Simulation summary

Si vacancy with added H near the interface of SiO2 on the polar faces of 4H-SiC, 3.2 Å into the 4H-SiC from interface 1, the Si face, (0001), of 4H-SiC against SiO2; DFT-HSE06 (remark: one site in one model; the passivant doesn't stay bonded at the defect; the defect moves or rebonds away from this site; this method missed its lab check); thermodynamic charge-state transition energy (+3/+1) measured from the valence band top of 4H-SiC: 0.22 eV